Q: What does r2SCAN with HSE06 band edges give for interstitial Li in KBH4 (P42/nmc) (in equilibrium with the phases into which the crystal would decompose) (remark: further charges may be stable)?
A: The formation energy with Fermi level in mid gap is -0.35 eV.

Task: estimate the r2SCAN+rVV10 with HSE06 band edges result for a selenium-on-zinc antisite in CdSe2Zn (P3m1) (growth conditions most conducive to defect formation) (remark: further charges may be stable).
Answer: formation energy with Fermi level in mid gap 1.28 eV

Task: estimate the r2SCAN+rVV10 with HSE06 band edges result for a mercury-on-cadmium antisite in CdHgS2 (Pna2_1) (growth conditions most conducive to defect formation).
Answer: formation energy with Fermi level in mid gap 0.09 eV

Q: What does r2SCAN+rVV10 with HSE06 band edges give for antimony replacing tellurium in Ba2Ge2Te5 (Pna2_1) (4a site (0.06, 0.68, 0.95), most favorable growth conditions for the defect)?
A: The formation energy with Fermi level in mid gap is 0.77 eV.